formula, space group, method, E_f [eV/atom], experimental value
MgLi₂Rb₃F₉, P-3m1, r²SCAN, -2.76, -
PuInPbBr₆, P-31c, r2SCAN+U, -1.40, -
Sn₂La₆Ge, Amm2, r²SCAN, -0.73, -
SnTe2, R-3m, r2SCAN+rVV10, -0.15, -
Pd₃ZnAg₄O₈, C2/m, r²SCAN, -0.54, -
Zn₄AgSc₅, P4/mmm, r²SCAN, -0.38, -
PtHgTl₂Br₆, Fm-3m, r2SCAN+rVV10, -0.57, -
GaLaBr, P-3m1, r2SCAN+rVV10, -1.51, -
HfCdCsF₇, Cmcm, r²SCAN, -3.46, -
CuF₂, C2/m, r²SCAN, -1.77, CuF2 (distorted rutile): formation enthalpy -543 kJ/mol
IrMnCeSi₂, I-4m2, r²SCAN, -0.91, -
RuAgBa₂O₆, Pmmn, r²SCAN, -1.73, -